PET-MAD-S 1.6 (machine-learned potential) gives cubic TaNb$_{3}$ (Fm$\bar{3}$m) a modulus of rigidity (Hill average) of 16.99 GPa, a Young's modulus E in the Hill approximation of 48.51 GPa, a C11 of 137.3 GPa, a C12 of 98.90 GPa, a C44 of 15.66 GPa and a Hill-averaged Poisson ratio of 0.428.